DFT results

| Crystal | Space group | Method | Volume [Å³ per atom] |
|---|---|---|---|
| SrTiGe | P4/nmm | PBE | 27.9 |